Simulation summary

Task: estimate the RPBE result for a (110) thin film of SiO2 (thickness: approx. 9 Å).
Answer: ionization energy 7.59 eV

Task: estimate the GGA-PBEsol result for SnGeSi2O8 (Immm).
Answer: mean electron mass 0.30 m_e

Task: estimate the GGA-PBE result for HfZrB4 (Immm).
Answer: mean distance from Zr to its 12 nearest neighbours 2.533 Å

Q: What does PBE+D3(BJ) give for AuHg3SO (Pmm2) (remark: doubtful: the cell and its end members may not have kept one structure)?
A: The energy of mixing from AuHg3O2 and AuHg3S2 in the Pmma structure is 11.12 meV/atom.

Task: estimate the r²SCAN result for Cl substituting for O in Na2MgC2O6 (R-3) (1 in 24).
Answer: net spin moment of the cell 1 μB and largest spin moment on one atom 0.180 μB

Q: What does DFT-LDA give for a 2D sheet of InI (Cmcm) (3L)?
A: The ionization energy is 4.99 eV.

When CsI (Pm-3m) is measured, the ionisation energy is 6.4 eV (photoemission threshold).
Task: estimate the GGA-PBE result for the (110) face of rock salt CsI (slab thickness = 13.9 Å).
Answer: ionization energy 5.09 eV

Task: estimate the GGA-PBEsol result for the (100) face of NbSiAs (P4/nmm) (slab thickness = 10.4 Å).
Answer: surface energy 2.09 J/m2

Task: estimate the DFT-LDA result for a neutral zirconium vacancy in ZrNi5 (F-43m) (supercell size: 24 atoms, chemical potential limit: Zr-rich).
Answer: defect formation energy 6.16 eV

Task: estimate the r²SCAN result for substitutional phosphorus on the selenium site in WTiSe2Te2 (P-6m2) (P doping level: 25%).
Answer: density of states within about 0.4 eV of the Fermi level 0.567 states/eV per atom

In the lab, bulk MoIr (Pmma) shows a band gap of 0 eV (a metal, no gap).
Q: What does GGA-PBEsol give for the (10-10) face of MoIr (R-3m) (slab thickness = 6.3 Å)?
A: The computed band gap is 0.00 eV.

Task: estimate the PBEsol+D3(BJ) result for a neutral As interstitial in Ga2Al2P3As (Pm) (32-atom cell, from the pure elements) (remark: doubtful: it includes the strain energy of another functional's geometry).
Answer: defect formation energy 3.53 eV

Task: estimate the r2SCAN+D3(BJ) result for a 2D sheet of TiPtSe2Te2 (Pm) (2L).
Answer: cleavage energy 0.45 J/m2

Q: What does r2SCAN+rVV10 give for the (10-10) face of HfZr2N3 (P-3m1) (slab thickness = 8.3 Å)?
A: The density of states within about 0.2 eV of the Fermi level is 0.456 states/eV per atom.

Task: estimate the GGA-PBEsol result for substitutional niobium on the tungsten site in WReO6 (P4/mbm) (1 out of 4).
Answer: lattice constant a 5.340 Å, lattice constant c 7.607 Å, mean distance from the doped site to its 6 nearest neighbours 1.956 Å and change in volume per atom 0.541 %

Task: estimate the GGA-PBE result for IrPdGe (P31m).
Answer: lattice constant a 6.473 Å and lattice constant c 3.833 Å